Computed values

At the DFT-HSE06 level, Sn2InPd4Sb (space group I4/mmm, no. 139) shows a computed band gap of 0.00 eV.

According to DFT-HSE06, Hf4C3 (space group R-3m, no. 166) has a volume of 14.3 Å³/atom.

According to DFT-r2SCAN, AlCr3N2 (space group P63/mmc, no. 194) has a net magnetic moment of 1.21 μB/atom.

At the DFT-PBEsol level, FeCo5Ti6 (space group Immm, no. 71) shows a density of states within about 0.4 eV of the Fermi level of 1.013 states/eV per atom, a spin polarisation near the Fermi level of 18.06 % and a largest spin moment on one atom of 0.807 μB.

According to DFT-r2SCAN, Mo2Mg4N (space group I4/mmm, no. 139) has a density of 4.163 g/cm³, a mean distance to the nearest neighbour of 2.197 Å, a lattice constant a of 3.761 Å, a lattice constant c of 17.10 Å and a mean distance from the Mo site to its 9 nearest neighbours of 2.947 Å.

At the rVV10 level, C12H24N2Se2 (space group P-1, no. 2) shows a volume of 9.1 Å³/atom.

At the optPBE-vdW level, Zr3Te2Se (space group R32, no. 155) shows a formation energy of -1.00 eV/atom.

At the r2SCAN+rVV10 level, MoSeTe (space group Cm) (-0.5% biaxial strain in the (100) plane) shows a computed band gap of 0.88 eV.

At the DFT-PBEsol level, Pt2LaGe2 (space group I4/mmm, no. 139) shows a formation energy of -0.89 eV/atom.

At the DFT-PBEsol level, CaMnAu2 (space group Fm-3m) shows a lowest optical phonon at the zone centre (negative if imaginary) of 56.64 cm⁻¹.

At the DFT-HSE06 level, ZnTaNi2 (space group P4/mmm) (on the lattice of MgTaNi2) shows a density of states within about 0.2 eV of the Fermi level of 0.315 states/eV per atom and a mean Fermi velocity of 6.172 10⁵ m/s.

According to HLE16, half-Heusler NiTiGe (space group F-43m, no. 216) (+1.6% [111] uniaxial strain) has a mean electron effective mass of 0.80 m_e.